Calculated properties

Calculations on a neutral As-site vacancy (site 2 of 6) in ordered In0.125Al0.875As (Pmm2) (32-atom cell) with LDA yield a largest atomic spin magnetic moment of 0.173 μ_B. With HSE06, we obtain for a Ni dopant on a Ta site (site 2 of 2) in 4Hb-TaSe2 (1 in 12) a largest atomic spin magnetic moment of 1.244 μ_B. With HSE06, we obtain for V3NiO8 (C2) (remark: doubtful) a largest atomic spin magnetic moment of 1.734 μ_B. With r2SCAN+rVV10, we obtain for LiTiP2O7 (P21) a largest atomic spin magnetic moment of 0.765 μ_B.